Simulation summary

magnesium cobalt boride MgCo3B2 (P6/mmm, #191) by r2SCAN -> E_form -0.18 eV atom⁻¹